Boltzmann equation in PET-OMat, on a structure that the potential relaxed and DFT didn't predicts that monoclinic BaLaTaVO6 (Pc) (temperature: 300) has a ratio of coherences' conductivity κC to total lattice thermal conductivity at 300 K (Boltzmann equation, machine-learned force field) of 18.79 %, a fractional four-phonon scattering rate Γ4/Γ_tot of heat-carrying phonons at 300 K from the Boltzmann transport equation (BTE) using an ML interatomic potential of 7.9 %, a phonon mean-free-path at a normalised accumulated thermal conductivity of 0.5 at 300 K (Peierls–Boltzmann equation, ML interatomic potential) of 29.4 nm, a κph(300 K) along a from Boltzmann transport with a machine-learned force field of 2.26 W/(m·K), a lattice thermal conductivity along the b axis at 300 K from the Boltzmann transport equation with a machine-learning potential of 2.20 W/(m·K) and a lattice thermal conductivity κL in the c direction at 300 K from the phonon BTE with a machine learning interatomic potential of 2.00 W/(m·K).

HSE06 hybrid DFT predicts that CdZnAs4 (F222) has a magnetic moment per atom of 0.00 μB per atom.